Simulation summary

compound & space group & case & theory & remark & lowest principal value of the saddle's elastic dipole less the ground state's orientation average (positive if it expands the crystal) [eV] & middle principal value of the saddle's elastic dipole less the ground state's orientation average (positive if it expands the crystal) [eV] & highest principal value of the saddle's elastic dipole less the ground state's orientation average (positive if it expands the crystal) [eV] \\
\hline
β-Ga2O3 & - & vacancy-mediated B diffusion on the Ga sublattice, path: the lowest for long-range travel along one line, charge -3 & DFT (r2SCAN) & a rival form or path lies close; not checked against measurements & -6.6 & 1.2 & 2.4 \\
C & Fd-3m & Be migration by the interstitial mechanism, path: the lowest for long-range travel, charge +2 & DFT (r2SCAN) & this method missed its lab check & -4.3 & 7.7 & 7.7 \\
rock-salt TiC & Fm-3m & O migration by the interstitial mechanism, path: the lowest for long-range travel & DFT (PBEsol) & not checked against measurements & -0.3 & 5.7 & 5.7 \\
wurtzite AlN & P63mc & Pt migration by the interstitial mechanism, path: the lowest for long-range travel within one plane, charge 0 & hybrid DFT (HSE06) & not checked against measurements & -1.2 & 2.2 & 9.5 \\
Mo & - & vacancy-mediated Ni diffusion on the Mo sublattice, path: the lowest for long-range travel & DFT (r2SCAN) & the same calculation in PBEsol missed its lab check & -4.4 & 0.3 & 1.8 \\
o-HfO2 & Pca21 & interstitial Ar (Ar_i) diffusion, path: the lowest for long-range travel along one line, charge 0 & DFT (r2SCAN) & not checked against measurements & -14.8 & 6.2 & 10.3 \\
monoclinic ZrO2 & P21/c & interstitial B (B_i) diffusion, path: the lowest for long-range travel along one line, charge +3 & DFT (r2SCAN) & a rival form or path lies close; not checked against measurements & -14.0 & -6.2 & 5.0 \\
Ag & - & interstitial F (F_i) diffusion, path: the lowest for long-range travel & DFT (r2SCAN) & the same calculation in PBEsol missed its lab check & -2.7 & 3.3 & 3.3 \\